DFT results

compound; symmetry; functional; result
MgPdIn; I4mm; r²SCAN; worst-axis ρ0λ 17.8 ×10⁻¹⁶ Ω m²
CuAlTiS₄; Imma; r²SCAN; "stiffness coefficient c11 168 GPa; stiffness coefficient c12 51.4 GPa; stiffness coefficient c13 70.1 GPa; stiffness coefficient c22 167 GPa; stiffness coefficient c23 82.1 GPa; stiffness coefficient c33 135 GPa"
BaZn₂Ga₂; P4/nmm; r²SCAN; "stiffness coefficient c11 103 GPa; stiffness coefficient c12 16.0 GPa; stiffness coefficient c13 38.5 GPa; stiffness coefficient c33 80.9 GPa; stiffness coefficient c44 43.9 GPa; stiffness coefficient c66 26.3 GPa"
YIr3Zn2; P6/mmm; r²SCAN; "electric field gradient Vzz at Y 0.48 ×10²¹ V/m²; EFG asymmetry parameter η at the Y site 0.00; electric field gradient Vzz at Zn -8.61 ×10²¹ V/m²; EFG asymmetry parameter η at the Zn site 0.00; magnitude of the Zn quadrupole coupling constant 25.4 MHz; highest-frequency Zn NQR line 7.62 MHz"